First-principles data

SnRhS in No. 14; PET-MAD-S 1.6 (machine-learned potential); volume 18.8 Å³ per atom
Ti13Ba2O22 in No. 64; hybrid DFT (HSE06); calculated band gap 0.00 eV